DFT results

Compound  Symmetry  Functional  Remark  Energy of mixing from AlAs and AlP in the Fm-3m structure [meV/atom]
Al2AsP  P4/mmm  GFN1-xTB (tight binding)  doubtful: the cell and its end members may not have kept one structure  -42.95